Computed values

| formula | symmetry | functional | remark | energy of mixing from CaIn2Te4 and CaIn2S4 in the I422 structure [meV/atom] |
|---|---|---|---|---|
| CaIn2TeS3 | C2 | PET-MAD-S 1.6+D3(BJ) (machine-learned potential) | doubtful: the cell and its end members may not have kept one structure | 25.47 |